DFT results

MnFeSe2I (No. 11); r2SCAN+rVV10; ρ: 5.13 g cm⁻³; energy relative to the most stable decomposition products: 57 meV atom⁻¹; cohesive energy (E_coh): 3.62 eV/atom
K2SiO3 (No. 63); DFT-r2SCAN; ρ: 2.59 g cm⁻³; cohesive energy (E_coh): 5.00 eV/atom [measured: K2SiO3 (orthorhombic): density 2.417 g/cm³]
MnSi2 (I4/mmm); r2SCAN+rVV10; ρ: 5.31 g cm⁻³; cohesive energy (E_coh): 4.60 eV/atom; total DOS at the Fermi energy: 0.172 per eV per atom [measured: MnSi2 (tetragonal): density 5.24 g/cm³]
MnO (No. 14); r2SCAN+U; ρ: 4.23 g cm⁻³ [measured: MnO (Fm-3m): density 5.4 g/cm³ (given as specific gravity)]
CsFe2O4 (No. 182); r2SCAN+U; ρ: 3.97 g cm⁻³; energy relative to the most stable decomposition products: 110 meV atom⁻¹
Fe5AsN4 (No. 119); r2SCAN+rVV10; ρ: 5.60 g cm⁻³; energy relative to the most stable decomposition products: 78 meV atom⁻¹; cohesive energy (E_coh): 4.79 eV/atom; total DOS at the Fermi energy: 0.24 per eV per atom
AgCuI2 (I-42d); r2SCAN+rVV10; ρ: 5.82 g cm⁻³; energy relative to the most stable decomposition products: 26 meV atom⁻¹; cohesive energy (E_coh): 2.76 eV/atom
Sc4B3Bi (No. 8); DFT-r2SCAN; ρ: 5.25 g cm⁻³; energy relative to the most stable decomposition products: 53 meV atom⁻¹; cohesive energy (E_coh): 5.32 eV/atom; total DOS at the Fermi energy: 0.43 per eV per atom
CuBe2P2N5 (No. 5); DFT-r2SCAN; ρ: 4.16 g cm⁻³; energy relative to the most stable decomposition products: 139 meV atom⁻¹; cohesive energy (E_coh): 4.95 eV/atom
WFeBi2 (No. 129); r2SCAN+rVV10; ρ: 11.75 g cm⁻³; energy relative to the most stable decomposition products: 99 meV atom⁻¹; cohesive energy (E_coh): 4.50 eV/atom; total DOS at the Fermi energy: 0.57 per eV per atom
LaYHfSe5 (No. 129); r2SCAN+rVV10; ρ: 6.03 g cm⁻³; energy relative to the most stable decomposition products: 292 meV atom⁻¹; cohesive energy (E_coh): 5.32 eV/atom; total DOS at the Fermi energy: 0.11 per eV per atom
NiTi2NbN5 (R3m); DFT-r2SCAN; ρ: 5.51 g cm⁻³; energy relative to the most stable decomposition products: 227 meV atom⁻¹; cohesive energy (E_coh): 5.91 eV/atom; total DOS at the Fermi energy: 0.28 per eV per atom
Zr2SiN4 (Cmmm); DFT-r2SCAN; ρ: 5.33 g cm⁻³; energy relative to the most stable decomposition products: 100 meV atom⁻¹; cohesive energy (E_coh): 6.56 eV/atom; total DOS at the Fermi energy: 0.08 per eV per atom
Mn2CoGe (No. 119); DFT-r2SCAN; ρ: 8.05 g cm⁻³; energy relative to the most stable decomposition products: 80 meV atom⁻¹; cohesive energy (E_coh): 3.91 eV/atom; total DOS at the Fermi energy: 0.24 per eV per atom
Sr2TeO5 (No. 15); DFT-r2SCAN; ρ: 5.29 g cm⁻³; energy relative to the most stable decomposition products: 57 meV atom⁻¹; cohesive energy (E_coh): 4.79 eV/atom
L-SbOF; DFT-r2SCAN; ρ: 4.85 g cm⁻³; energy relative to the most stable decomposition products: 25 meV atom⁻¹; cohesive energy (E_coh): 3.97 eV/atom